DFT results

With PBEsol+U, we obtain for Sr₂HfSi₂O₈ (space group P4bm) a computed band gap of 3.70 eV.
With PBE0, we obtain for ordered Sc₀.₅In₀.₅N (space group P3m1) (on the lattice of ScGaN2) a computed minimum direct band gap of 3.751 eV.
With GGA-PBE, we obtain for cubic dimagnesium germanide a volume per atom of 22.2 Å3/atom.
Calculations on SnGe (space group R-3m) with rev-vdW-DF2 yield a volume per atom of 30.8 Å3/atom.
With r²SCAN, we obtain for NaAg₂VF₆ (space group P2₁/c) a net magnetization of 0.20 μ_B/atom.
With MACE-MPA-0 (machine-learned potential), we obtain for Sr₂ScSbO₆ (space group I4/m) a frequency of the lowest Γ-point optical mode (negative values denote imaginary frequencies) of -59.87 1/cm.
With GGA-PBEsol, we obtain for AlB3P4 (space group P-43m) (remark: doubtful) a static k value of 10.5.
Calculations on a sheet of ScSbSeSTe (+1% biaxial strain in its plane) with LDA (remark: doubtful) yield an ionization energy of 6.35 eV.
With WC, we obtain for iridium(IV) oxide (space group Pa3̄) an electronic density of states near the Fermi level (within about 0.4 eV) of 0.618 states/eV per atom.
With LDA, we obtain for HfSnO₄ (space group Cmmm) (+2% biaxial strain in the (001) plane) a strain energy per atom of 10.52 meV per atom and a direction-averaged in-plane stress σip (positive for tension) of 6.861 GPa.
With rigid-ion Morse (force field), we obtain for scandium orthoaluminate (space group R3c) (+2% uniaxial strain along [1-100]) a strain energy per atom of 3.664 meV per atom and a tension-positive uniaxial stress of 5.787 GPa.
With HSE06@PBE, we obtain for InAlO₃ (space group R32) a computed band gap of 4.23 eV.
With rev-vdW-DF2, we obtain for TaMoSe2Te2 (space group P-6m2) a volume per atom of 23.6 Å3/atom.
With GGA-PBE, we obtain for ScCu₂InO₄ (space group P312) (remark: doubtful: it includes the strain energy of another functional's geometry) a formation energy of -1.69 eV per atom.
With GGA-PBE, we obtain for CoAg (space group P-6m2) an electronic density of states near the Fermi level (within about 0.2 eV) of 1.033 states/eV per atom, a mean Fermi speed of 3.317 10⁵ m/s, a spin polarisation in the vicinity of the Fermi level of -70.59 % and a maximum site-projected spin moment of 1.783 μ_B.
With MACE-MPA-0 (machine-learned potential), we obtain for Pb₂TiSnO₆ (space group I4mm) (remark: without LO-TO splitting) a highest optical phonon frequency at Γ of 724 1/cm.
With GGA-PBE, we obtain for AlIn₂N₃ (space group P3̄m1) a bulk modulus K of 184 GPa.
With r2SCAN+rVV10, we obtain for AuCu₂Sn (space group Amm2) (remark: doubtful: it includes the strain energy of another functional's geometry) a formation energy of 0.03 eV per atom.
With GGA-PBE, we obtain for TaW2N3 (space group R32) (+2% biaxial strain in the (0001) plane) a volume per atom of 10.9 Å3/atom.
Calculations on Zn₄ZrP₂As₂ (space group P4/mmm) (-1% biaxial strain in the (001) plane) with GGA-PBEsol yield a cell length a of 3.859 Å, a length of lattice vector c of 11.44 Å, a D_calc of 5.502 g/cm3, a mean nearest-neighbor separation of 2.448 Å, a shortest Zn–neighbor distance in the first coordination shell of 2.343 Å and a maximum distance from Zn to its first-shell neighbors of 2.729 Å.
Calculations on Li₂Cd₂NAs (space group R3m) (at 5 GPa) with PET-OMat-S (machine-learned potential) yield a volume per atom of 15.8 Å3/atom.
Calculations on ordered InP₀.₇₅As₀.₂₅ (space group P3m1) with GGA-PBEsol yield a volume per atom of 26.1 Å3/atom.
With GGA-PBEsol, we obtain for AuPAsI (space group Pmm2) a formation energy of 0.26 eV per atom.
With SevenNet-l3i5 (machine-learned potential), we obtain for Y₃InGaN₅ (space group R3m) a bulk modulus K of 180 GPa.